Computed values

MgHfCu$_{4}$ (F$\bar{4}$3m) | HSE | formation energy per atom: -0.1 eV atom⁻¹
Zr$_{3}$ScAu$_{4}$ (I4mm) | MACE-MPA-0 (machine-learned potential) | formation energy per atom: -0.5 eV atom⁻¹
Y$_{2}$GeBrCl (C2/m) | HSE06+D3(BJ) | formation energy per atom: -1.9 eV atom⁻¹
Na2MoO2Te2 (C2/c) | HSE | formation energy per atom: -1.2 eV atom⁻¹
LaNi2AsN (Cmcm) | r2SCAN+rVV10 (remark: doubtful: it includes the strain energy of another functional's geometry) | formation energy per atom: -0.9 eV atom⁻¹
TaNb3BC3 (Cm) | r²SCAN | formation energy per atom: -0.2 eV atom⁻¹
Ba3SrCd2S6 (Cm) | PET-OMat-S (machine-learned potential) | formation energy per atom: -1.5 eV atom⁻¹
KZn4P3 (R-3m) | r²SCAN | formation energy per atom: -0.4 eV atom⁻¹
In$_{2}$AlN$_{2}$As (P3m1) | HSE (remark: doubtful: it includes the strain energy of another functional's geometry) | formation energy per atom: -0.2 eV atom⁻¹
tetragonal K4OBrI (I4mm) | SCAN+rVV10 | formation energy per atom: -1.7 eV atom⁻¹
In$_{3}$P$_{2}$As (Cm) | DFT-LDA (remark: doubtful: it includes the strain energy of another functional's geometry) | formation energy per atom: -0.2 eV atom⁻¹
BaSrCu$_{3}$O$_{5}$ (Amm2) | GGA-PBEsol | formation energy per atom: -1.5 eV atom⁻¹